With mBEEF, we obtain for the Ta_Zr defect in Zr2Pd9Al (P4/mmm, no. 123) (sublattice concentration 1/4) a density of states within about 0.4 eV of the Fermi level of 0.174 states/eV per atom.
Calculations on the P_N defect (next to 6 Ti) in VTiCN (R3m, no. 160) (sublattice concentration 1/8) with r2SCAN+D3(BJ) yield a density of states within about 0.4 eV of the Fermi level of 0.480 states/eV per atom.